{"formula": "O-deficient site (V_O) with added S close to the a-HfO2/a-InGaZnO4 interface", "case": "0.0 Å into the amorphous HfO2 from interface 1", "xc": "TASK", "remark": "one site in one model; a metastable level in HSE06; the glass itself may hold the carrier; the passivant doesn't stay bonded at the defect; the defect moves or rebonds away from this site; includes a wider rearrangement of the stack; the same calculation in HSE06 missed its lab check", "transition level above valence band of amorphous InGaZnO4 (+6/+5) [eV]": 2.45}
{"formula": "gas-phase ligand exchange Sb(N(CH3)2)3 + Zn(C2H5)2 → Sb(N(CH3)2)2(C2H5) + Zn(N(CH3)2)(C2H5)", "xc": "r²SCAN-D4//ωB97X-D3(BJ)", "remark": "not checked against measurements", "reaction enthalpy at 298 K [kJ/mol]": -7.3}
{"formula": "amorphous Al2O3 on amorphous In3GaZn2O8", "case": "Al atom (bonded to 4 O at 1.73 to 1.83 Å; 2.4 Å from the defect's centre; 0.8 Å into the amorphous Al2O3 from the interface) at an O vacancy with added H (charge +3; 1.2 Å into the amorphous In3GaZn2O8 from the interface) in a stack", "xc": "HSE06 ΔSCF", "remark": "atoms' shifts narrowly missed their lab check; one small model of the interface; includes a wider rearrangement of the stack; atoms move off their sites; the passivant doesn't stay bonded at the defect; the frozen core made Al's shifts 12% off in test molecules", "core-level Al 2p binding-energy shift (relative to the same atom without the defect) [eV]": 2.06}
{"formula": "cleavage of the Si–O bond by aqueous F⁻ in the SiF3-OSi(OH)3 cluster model of SiO2", "case": "2 further explicit waters, etchant at 1 mol/L, associative path", "xc": "ωB97M-V/SMD//B3LYP-D4", "remark": "this method missed its lab check", "electronic energy of the reactant complex relative to the separated reactants [kJ/mol]": -66.3, "electronic energy of the first intermediate relative to the separated reactants (adduct) [kJ/mol]": -125.5, "electronic energy of the second transition state relative to the separated reactants (Si-O forms) [kJ/mol]": -102.3, "electronic energy of the second intermediate relative to the separated reactants (adduct) [kJ/mol]": -124.8, "electronic energy of the third transition state relative to the separated reactants (2 H transfers) [kJ/mol]": -80.2, "electronic energy of the third intermediate relative to the separated reactants (adduct) [kJ/mol]": -100.6}
{"formula": "rhombohedral LaAlO3", "sg": "R-3c", "case": "vanadium (V, which isn't a vacancy) on Al's site, charge +2, atom: O with 1 V at 1.87 Å, 1 Al at 1.98 Å and 4 La at 2.56 to 2.94 Å, 1.9 Å from the defect", "xc": "HSE06 ΔSCF on r²SCAN geometries", "remark": "such values missed their lab check", "core-level O 1s binding-energy shift (relative to the perfect crystal) [eV]": 0.72}
{"formula": "initially bare Mo(110), then modified (added Cl: 4.8 per nm²)", "case": "recoil ejection of MoCl2 from the surface, kick along the outward normal to the group MoCl2 as a whole with ligands that it shared with its neighbours, which has 10 Mo-Mo and 4 Cl-Mo bonds to the surface and whose Mo lies 1.82 Å below the highest atom, 0.84 nm² cell at 0 K", "xc": "PBEsol on r²SCAN geometries", "remark": "the same calculation in r2SCAN missed its lab check on differences between elements' cohesive energies", "frozen-atom removal energy (to take neutral MoCl2 far away with every atom frozen) [eV]": 11.65}
{"formula": "wurtzite ZnO", "sg": "P63mc", "case": "Si on O's site", "xc": "r2SCAN meta-GGA", "distance from the Si atom to its nearest neighbour, O (charge +6) [Å]": 1.63, "displacement of the Si atom from the lattice site (charge +6) [Å]": 2.68, "displacement of the Si atom from the lattice site (charge +4) [Å]": 2.76, "displacement of the Si atom from the lattice site (charge +2) [Å]": 2.97}
{"formula": "thermal ALD of TiSi2 by sequential TiI4 and then SiH4 exposures on Si/Ti-terminated C54-type TiSi2(131) (axes ordered a < b < c)", "case": "doses: 10 Pa for 2 s then 100 Pa for 10 s, with 5 s purges", "xc": "a mean-field microkinetic model on r²SCAN+rVV10//rev-vdW-DF2 (worse than guessing on published processes)", "remark": "this model missed its lab check; some by-products' volatility is assumed; saturation is unsure, as dense layers rebuild the surface; self-limited growth", "net Si growth per cycle (400 °C) [atoms/nm²]": 2.8, "net Ti growth per cycle (400 °C) [atoms/nm²]": 1.4}